First-principles data

r2SCAN predicts that an In atom (neighbours O at 2.09, 2.20, 2.25, 2.28 and 2.28 Å; nearest metal Ga at 3.07 Å; 2.06 Å from the defect) with the most spin in its sphere at an O vacancy (charge +1; the missing O was bonded to 3 In and 1 Zn; nearest metals In at 2.1 Å, Zn at 2.2 Å, In at 2.6 Å, In at 3.1 Å and In at 3.3 Å) in a-InGaZnO4 (cooling rate 3 K/ps) (remark: a learned potential made the glass; it may ionize in a larger cell; this form is never the stable one in HSE06) has a spin-up minus spin-down s-electron count in the atomic PAW sphere of 0.083 electrons, an on-site p spin magnetisation within the PAW radius of 0.033 electrons and an atomic d spin population ρ_d within the PAW radius of 0.002 electrons.